ordered Ta0.5Nb0.5N (P4/mmm) was studied in revTPSS (remark: doubtful), where its electronic density of states near the Fermi level (within about 0.2 eV) equals 0.440 states/eV per atom and its mean Fermi speed equals 8.188 10⁵ m/s.